Simulation summary

Task: estimate the r²SCAN result for an In atom (with a share of the trapped electrons; neighbours O at 2.22, 2.28, 2.29 and 2.44 Å; nearest metal Zn at 2.57 Å; 2.66 Å from the defect) at interstitial H (charge -1; as a hydroxyl; nearest metals Ga at 2.4 Å, In at 2.4 Å, Zn at 2.4 Å, In at 2.7 Å and Ga at 3.4 Å) in a-InGaZnO4 cooled at a rate of 3 × 10¹² K/s (remark: not checked against measurements; a learned potential made the glass; metals trap two of the electrons, and in HSE06 such forms are almost never as stable as charge +1; includes a lasting rearrangement of the glass; without the cell's charged background, about 0.2 eV higher per unit of positive charge; with the core hole its sign may differ).
Answer: In 1s binding energy shift in the initial-state approximation, relative to the In mean in the pristine film 0.46 eV and ΔE_B(In 1s, initial state) with respect to the same site in the defect-free cell -0.04 eV